Calculated properties

Crystal & Symmetry & Theory & Interband ε2 (0.5 eV) & Interband ε2 (0.75 eV) & Interband ε2 (1 eV) & Interband ε2 (1.25 eV) & Interband ε2 (1.5 eV) & Interband ε2 (2 eV) \\
\hline
PtVZr2N & P4/mmm, no. 123 & r²SCAN & 57 & 34 & 27 & 23 & 22 & 20 \\